r2SCAN gives the Sr-Au-Sn compound SrAuSn (Cmcm, No. 63) an electronic density of states near the Fermi level (within about 0.4 eV) of 0.552 states/eV per atom.
r2SCAN+rVV10 gives a two-dimensional structure of Sn₂Ge₂S₃Se₅ (Pm, No. 6) (1-layer slab) (remark: doubtful) an electron affinity of 5.7 eV.
MS1 predicts that a neutral vanadium antisite on the ruthenium site in V-Ru compound V₇Ru (Im3̄m, No. 229) (supercell of 32 atoms, under ruthenium-rich conditions) (remark: doubtful: it includes the strain energy of another functional's geometry) has a formation energy of 1.7 eV.
r2SCAN+rVV10 predicts that a (110) slab of iron oxide Fe₅O₈ (C2/m, No. 12) (slab thickness = 4.8 Å) has a magnetization M of 1.7 μB per atom.